Simulation summary

crystal	symmetry	theory	result
Si5O7Cl6	C2, no. 5	DFT (r2SCAN)	volume 22 Å³ per atom
promethium nickel oxide (PmNiO3)	Pnma, no. 62	r2SCAN+U	volume 11 Å³ per atom
potassium copper cobalt sulfide (KCuCoS2)	I-4m2, no. 119	DFT (r2SCAN)	gain of the lowest order found, collinear or not, over the try's own 0.0 meV per magnetic atom; gain of a non-collinear order with the crystal held 0.0 meV per magnetic atom; gain of a non-collinear order over the lowest collinear one 0.0 meV per magnetic atom; gain of a non-coplanar order over the lowest flat or collinear one 0.0 meV per magnetic atom; magnetisation with spins free to turn 0.00 T; net moment per magnetic atom with spins free to turn 0.00 μB
Mn2GeO4	Pbam, no. 55	r2SCAN+U+rVV10	volume 10 Å³ per atom
CsFe(OH)F3	Pnma	DFT (r2SCAN)	density 4.38 g/cm³; energy above competing phases 7 meV/atom; cohesive energy 4.22 eV/atom
Ti2TcIn intermetallic	Fm-3m, no. 225	DFT (r2SCAN)	shear modulus 49 GPa; Young's modulus 133 GPa
K2NiTe2	Immm	r2SCAN+rVV10	volume 31 Å³ per atom
ordered GdSb0.5As0.5	R-3m, no. 166	r2SCAN+rVV10	volume 28 Å³ per atom